formula	case	functional	spin moment integrated in the departing fragment's atomic spheres at 13.65 fs [μ_B]	spin moment integrated in the departing fragment's atomic spheres at 25.26 fs [μ_B]	spin moment integrated in the departing fragment's atomic spheres at 41.1 fs [μ_B]	spin moment integrated in the departing fragment's atomic spheres at 58.99 fs [μ_B]	spin moment integrated in the departing fragment's atomic spheres at 78.66 fs [μ_B]	spin moment integrated in the departing fragment's atomic spheres at 108.3 fs [μ_B]
clean (-111) surface of monoclinic HfO2	recoil ejection of Hf from the surface, kick along the outward normal to the Hf atom, which has 6 Hf-O bonds to the surface and lies 0.91 Å below the highest atom, 1.31 nm² cell at 0 K, one trajectory after a recoil of 17.38 eV, the departing fragment being the kicked atoms with any ligands that hung on them, less any that have broken away	r²SCAN molecular dynamics	0.00	0.00	0.00	0.00	0.00	0.00